Simulation summary

When ordered PbSnSTe$_{0.5}$Se$_{0.5}$ in #25 (ε$_{biax}$ = +1% in the (001) plane) is calculated with PBE, the calculated band gap is 0.00 eV.